C at the Σ9 (114)[1-10] symmetric tilt grain boundary in bcc Mo, interstitial, 1.19 solute atoms per nm² / r²SCAN / shortest C-Mo distance: 2.15 Å / Bader charge of the C solute: -1.54 e / expansion normal to the boundary, relative to the clean one: 0.05 Å
GaN in P6_3mc, ordered substitutional alloy with Cd occupying 1/8 of the Ga sites, wurtzite, charge-neutral Ga7CdN8 supercell, space group P3m1, (10-10)[-12-10] shear, other stress components relaxed / RPBE (remark: not checked against measurements; earlier instabilities weren't tested) / ideal shear strength (first peak of the true stress): 14.3 GPa / engineering shear strain at the peak stress: 25.8 % / change in the ideal shear strength from the pure host's: -22.9 %
loss of O⁻ from FeOCl on gas-phase electron attachment to leave neutral FeCl / ωB97M-V//ωB97X-D3(BJ) (remark: not checked against measurements; unsure, as CCSD(T) disagrees; a ground state's spin is unsure) / thermochemical threshold energy at 0 K: 2.96 eV
near-interfacial H_i defect in an a-HfO2/a-In2O3 stack, d = 0.5 Å from interface 2 into a-HfO2, bonding: 1 O (q = +1), 2 In (q = -1) / HSE06 (remark: one site in one model; a metastable level; its depth differs with its charge; this method missed its lab check) / transition level above valence band of amorphous In2O3 (0/-1): 1.45 eV / transition level below conduction band of amorphous In2O3 (0/-1): 0.59 eV / transition level above valence band of amorphous HfO2 (0/-1): 1.45 eV / transition level below conduction band of amorphous HfO2 (0/-1): 4.10 eV
(101) surface of α-cristobalite SiO2 with a single-silanol density of 4.9 nm⁻², Al atom (in AlCl3HHfO2; bonded to 2 O, and to 2 O of the surface) of the adsorbed product of the step Al-O-H* + HfCl4 → Al-O-HfCl3* + HCl (earlier: AlMe3 monomer binds at O-H and loses Me as CH4, then H2O replaces the grafted group's Me with OH, releasing CH4 (twice)), areal coverage of 0.61 per square nanometer / PBEsol ΔSCF on r2SCAN+rVV10 geometries (remark: not checked against measurements; the product may have lower forms) / core-level Al 2p3/2 binding-energy shift (relative to Al bonded to 3 C in gaseous AlMe3): 0.74 eV
bare Si(001) slab with the (2×1) reconstruction, gain peak (mostly the symmetric Ge-H stretch of GeH2 bonded to Ge) in the infrared difference spectrum (after less before, reacting groups only, field normal to the surface, 20 cm-1 line width) of the step Ge2H6(g) → Ge2H5* + H* (at neighbouring atoms of two dimers in one row (bare Si and bare Si)), A_cell = 2.4 nm² / r2SCAN+rVV10 (remark: the product may have lower forms) / harmonic wavenumber: 2137 cm-1
wurtzite AlN in P6_3mc, boron replacing aluminum (BAl), charge +1, spin 1/2, about Cs symmetry, nucleus: B with 3 N at 1.53 Å, part of the defect, 2.7 Å from the atom with the most spin / r2SCAN on HSE06 geometries (remark: in a test radical the isotropic part was over 25% off the all-electron value) / isotropic ¹¹B hyperfine coupling a: -0.36 MHz / axial ¹¹B hyperfine coupling b (A∥ = a + 2b): 0.61 MHz
Cl_O in amorphous In-Zn oxide (In:Zn = 1:3), n-type limit (EF at the CBM), ½Cl2 and ½O2 reservoirs, O site with pre-defect bonds Zn–O 1.98, 2.03, 2.04 Å and In–O 2.06 Å / HSE06 (relaxed in HSE06) (remark: a learned potential made the glass; not checked against measurements; one site in one model; the ion has left its site, so it's more like an interstitial near a neutral vacancy) / formation energy (charge -1): 3.00 eV
nitrogen substituting for oxygen in amorphous InGaZnO4 generated with a cooling rate of 3 K/ps, O site originally coordinated by Zn (1.98 Å) and three In (2.15, 2.17, 2.19 Å), EF at the CBM, referenced to ½N2 and ½O2 / HSE06 (remark: a learned potential made the glass; not checked against measurements, and a related check on crystals missed; a single hole may be bound too weakly; one site in one model) / formation energy (charge 0): 5.21 eV
Si–C bond cleavage by aqueous HF2⁻ in the low-k organosilicate cluster model Si(OH)3-CH3, extra explicit waters: 3, etchant: 1 M, mechanism: associative / PBE0-D3(BJ)/SMD//B3LYP-D4 (remark: this method missed its lab check) / Gibbs energy of the reactant complex relative to the separated reactants (25 °C): 8.5 kJ/mol / Gibbs energy of the first transition state relative to the separated reactants (Si-F forms, 25 °C): 73.4 kJ/mol / Gibbs energy of the intermediate relative to the separated reactants (adduct, 25 °C): 46.6 kJ/mol / Gibbs energy of the second transition state relative to the separated reactants (Si-C breaks and H transfer, 25 °C): 156.5 kJ/mol / Gibbs energy of the product complex relative to the separated reactants (25 °C): -88.5 kJ/mol
Zn and Hf co-doped wurtzite AlN (8.33% and 8.33% of cation sites, respectively), (0001) film, in-plane biaxial strain 0%, a single quasi-random Al40Zn4Hf4N48 configuration / r2SCAN+rVV10 (remark: this method missed its lab check) / optical permittivity perpendicular to c: 4.61 / optical permittivity along c: 4.89
pair of neutral Sn and La atoms in vacuum, ΔE = E_pair − ΣE_atom, lowest electronic state identified / scalar-relativistic MP2 (remark: not checked against measurements) / interaction energy (1 Å apart): 311.3 eV / interaction energy (1.1 Å apart): 205.2 eV / interaction energy (1.2 Å apart): 139.2 eV / interaction energy (1.3 Å apart): 96.23 eV / interaction energy (1.4 Å apart): 66.95 eV / interaction energy (1.5 Å apart): 46.38 eV
4H-SiC, vacancy-silicon pair (VC–SiC), 4H polytype, charge -1, spin 1/2, on the quasi-cubic site of C and the quasi-cubic site of C, about C1 symmetry, nucleus: Si with 4 C at 1.87 to 1.89 Å, 3.17 Å from the atom with the most spin / HSE06 (remark: the isotropic part lacks core polarization) / principal ²⁹Si hyperfine value (smallest in size): -16.6 MHz / principal ²⁹Si hyperfine value (middle in size): -17.3 MHz / principal ²⁹Si hyperfine value (largest in size): -18.3 MHz
a shorted capacitor of tetragonal (P4mm) KNbO3 (001) between SrO-ended SrMoO3(001) electrodes, 17 cation planes thick, ending in NbO2, cubic perovskite SrMoO3 strained to fit the film, abrupt single-domain model, planes counted from the interface that the polarization points away from / r2SCAN+rVV10 (remark: not checked against measurements) / out-of-plane polar cation-anion offset in cation plane 13: -0.08 Å / out-of-plane polar cation-anion offset in cation plane 14: -0.07 Å / out-of-plane polar cation-anion offset in cation plane 15: -0.13 Å / out-of-plane polar cation-anion offset in cation plane 16: -0.12 Å / out-of-plane polar cation-anion offset in cation plane 17: -0.19 Å
gas-phase reaction WF4 + H2 → WHF3 + HF / PBE0-D3(BJ) (remark: not checked against measurements) / reaction enthalpy at 298 K: 89.5 kJ/mol / reaction entropy at 298 K and 1 bar: 51 J/(mol K)
tetragonal (P42/nmc) Hf0.5Zr0.5O2 with Sr on 6.25% of the cation sites and compensating vacancies on 3.12% of the O sites, clamped to the polar phase's (001) plane at 0% biaxial strain, in its own lowest orientation, one quasi-random Hf15Zr15Sr2O62 cell / r2SCAN+rVV10 (remark: not checked against measurements; the tetragonal cell is distorted, and is tetragonal only on average) / shortest edge of the pseudocubic cell: 5.046 Å / middle edge of the pseudocubic cell: 5.105 Å / longest edge of the pseudocubic cell: 5.275 Å